First-principles data

crystal, space group, functional, result
As2 Pt1 Sr2, C2/m, r2SCAN+rVV10, average Sr Bader charge 1.42 e; average Pt Bader charge -0.98 e; average As Bader charge -0.93 e
Bi5 La3 Ti1, P6_3/mcm, r2SCAN+rVV10, average La Bader charge 1.43 e; average Ti Bader charge 1.18 e; average Bi Bader charge -1.10 e
Ni3 Rh1 W1, P2_1/m, r2SCAN meta-GGA, average W Bader charge 0.91 e; average Ni Bader charge -0.18 e; average Rh Bader charge -0.38 e
Bi1 H3 La2, C2/m, r2SCAN meta-GGA, average La Bader charge 1.69 e; average Bi Bader charge -1.43 e; average H Bader charge -0.65 e
Al2 Eu1 Ge1, Pnma, r2SCAN meta-GGA, average Eu Bader charge 1.24 e; average Al Bader charge 0.50 e; average Ge Bader charge -2.24 e
Cs1 S5 Si1 Ta1, P-1, r2SCAN+rVV10, average Cs Bader charge 0.84 e; average Ta Bader charge 2.22 e; average Si Bader charge 2.68 e; average S Bader charge -1.15 e
Gd2 Zn17, R-3m, r2SCAN meta-GGA, average Gd Bader charge 1.48 e; average Zn Bader charge -0.17 e
C8H14CaN4O8S2, P-1, r2SCAN+rVV10, average Ca Bader charge 1.69 e; average C Bader charge 0.85 e; average O Bader charge -1.27 e; average N Bader charge -1.33 e; average H Bader charge 0.51 e; average S Bader charge -0.08 e